DFT results

DFT-r2SCAN run on orthorhombic ZrTiNi (Pnma) finished: absolute value of the nuclear quadrupole coupling constant of titanium = 6.40 MHz, highest-frequency Ti NQR line = 1.26 MHz, zz component of the Ni electric-field-gradient tensor in its principal axis system = 1.62 ×10²¹ V/m², Ni quadrupolar asymmetry parameter η_Q = 0.96, absolute value of the nuclear quadrupole coupling constant of nickel = 6.35 MHz, highest-frequency Ni NQR line = 3.63 MHz
DFT-r2SCAN run on monoclinic KBeScF₆ (P2₁/m) finished: absolute value of the nuclear quadrupole coupling constant of beryllium = 0.178 MHz, highest-frequency Be NQR line = 0.097 MHz, zz component of the Sc electric-field-gradient tensor in its principal axis system = -2.26 ×10²¹ V/m², Sc quadrupolar asymmetry parameter η_Q = 0.95, absolute value of the nuclear quadrupole coupling constant of scandium = 12.0 MHz, highest-frequency Sc NQR line = 2.33 MHz